Computed values

## CdHg3TeSe3 in Cm
HSE results
remark: doubtful: it includes the strain energy of another functional's geometry
mixing energy relative to CdHg3Se4 and CdHg3Te4 in the I-42m structure: 6.622 meV/atom